Computed values

* bilayer of MoSiGeN4 (N-Si-N-Mo-N-Ge-N from the bottom) on WSi2N4 in AbBcBbA BcCaCcB stacking, stacking notation starts at the bottom, capitals mark anions, common in-plane lattice imposed on the layers: rev-vdW-DF2 (remark: not checked against measurements) vertical distance between the nearest atomic planes of adjacent layers 2.995 Å, change in electrostatic potential from the bottom vacuum to the top vacuum -418.4 mV, ω$_{shear}$ (rigid layers) 15.8 cm^-1, rigid-layer compressional mode frequency 28.4 cm^-1
* an antiparallel bilayer of GaSe-type AlTe in AbbA BaaB stacking, sites lettered from the bottom, anions in capitals: rev-vdW-DF2 (remark: not checked against measurements; sensitive to the choice of valence shells) vertical distance between the nearest atomic planes of adjacent layers 3.510 Å
* an antiparallel bilayer of GeI2 in AbC AcB stacking, sites lettered from the bottom, anions in capitals: DFT (LDA) (remark: not checked against measurements) vertical distance between the nearest atomic planes of adjacent layers 3.222 Å, change in electrostatic potential from the bottom vacuum to the top vacuum 11.7 mV, ω$_{shear}$ (rigid layers) 13.6 cm^-1, rigid-layer compressional mode frequency 27.0 cm^-1, site-averaged interlayer electrostatic potential difference φ$_{upper}$ − φ$_{lower}$ 11.8 mV
* antiparallel bilayer of WGe2N4 in AbBcBbA BaAcAaB stacking, bottom-up stacking notation, uppercase anions: rev-vdW-DF2 (remark: not checked against measurements) vertical distance between the nearest atomic planes of adjacent layers 2.802 Å, ω$_{shear}$ (rigid layers) 18.4 cm^-1, rigid-layer compressional mode frequency 25.5 cm^-1